r2SCAN+rVV10 gives a single Pd atom adsorbed on clean RuAl(110) (before reaction with the surface) (remark: this method missed its lab check; the program warned about an electronic state; the slab's magnetism may be an artefact) a binding energy against the free atom (positive if bound) of 4.31 eV.

rev-vdW-DF2 gives a single magnesium adatom on the clean (100) surface of silicon with a p(2×2) buckled-dimer reconstruction (before reaction with the surface) (remark: the same calculation in r2SCAN+rVV10 missed its lab check; may include a change of the surface itself) a binding energy against the free atom (positive if bound) of 1.69 eV.